1. Hf2Cu4ZnAl [P-3m1, No. 164]: r2SCAN heat of formation -0.3 eV/atom
2. CaCu2Si [R-3m, No. 166]: r2SCAN shear modulus G 37.7 GPa, Young's modulus (Y) 96.9 GPa, lateral contraction ratio ν 0.28, theoretical density 4.54 g/cc, bulk modulus −V(∂P/∂V) 69.7 GPa, universal anisotropy factor AU 3.6
3. Ho5Mg24 [I-43m]: r2SCAN avg. Bader charge (Ho) 0.84 e
4. C15H9BrCl2O [P21, No. 4]: r2SCAN+rVV10 zz component of the O electric-field-gradient tensor in its principal axis system -17.7 ×10²¹ V/m², electric field gradient asymmetry η at the oxygen nucleus 0.21, magnitude of e²qQ/h at the O site 11.0 MHz, frequency of the uppermost O NQR line 3.26 MHz, zz component of the Br electric-field-gradient tensor in its principal axis system 74.8 ×10²¹ V/m², electric field gradient asymmetry η at the bromine nucleus 0.14
5. N2TeSe2 [C2/m, No. 12]: r2SCAN+rVV10 heat of formation 0.0 eV/atom
6. Cs2GaSb2 [Pnma, No. 62]: r2SCAN+rVV10 ΔE(VB1–VB2) 0.00 eV
7. Nb3Mo2Ru [Cmmm, No. 65]: r2SCAN width of the photon-energy range with hyperbolic dispersion 0.00 eV, average interband ε₂ between 800 and 2500 nm 45
8. CeAgIBr4 [C2/m]: r2SCAN+rVV10 mean atomic volume 36 Å3/atom
9. LaYC4 [C2/m, No. 12]: r2SCAN shear modulus G 42.7 GPa, Young's modulus (Y) 113 GPa, lateral contraction ratio ν 0.32, theoretical density 4.94 g/cc, bulk modulus −V(∂P/∂V) 102 GPa, universal anisotropy factor AU 6.4
10. Pr3RuO7 [Amm2]: HSE06 (remark: 4f levels left out) calculated minimum direct band gap 2.60 eV
11. C14H26Cl8Cu2N4O2 [P-1, No. 2]: r2SCAN+rVV10 Bader volume averaged over N sites 11.7 Å3, Bader volume averaged over H sites 4.2 Å3, Bader volume averaged over Cu sites 11.7 Å3, Bader volume averaged over C sites 9.5 Å3, Bader volume averaged over O sites 14.7 Å3, Bader volume averaged over Cl sites 31.2 Å3
12. Ca2MgSn [Fm-3m, No. 225]: r2SCAN Ca 3d projected DOS at the Fermi level (states/eV per Ca atom) 0.44, Sn 5s projected DOS at the Fermi level (states/eV per Sn atom) 0.028, Sn 5p projected DOS at the Fermi level (states/eV per Sn atom) 0.080